First-principles data

crystal & case & theory & remark & energy released on relaxing charge state -2 from the equilibrium geometry of charge state -3 to its own [eV] & S$_{HR}$ in charge state -2, from the geometry of charge state -3 & effective phonon energy at charge -2, -2/-3 configuration coordinate [meV] & energy released on relaxing charge state -3 from the equilibrium geometry of charge state -2 to its own [eV] & S$_{HR}$ in charge state -3, from the geometry of charge state -2 & effective phonon energy at charge -3, -2/-3 configuration coordinate [meV] \\
\hline
m-HfO$_2$ & vacancy on the Hf sublattice complexed with a vacancy on the O sublattice, O site type: 3 × Hf at mean 2.08 Å, spin polarization 0 μB at q = -2 and 1 μB at q = -3, metastable minimum used for q = -2 & HISS & such values missed their lab check & 1.31 & 43 & 26 & 1.21 & 40 & 25 \\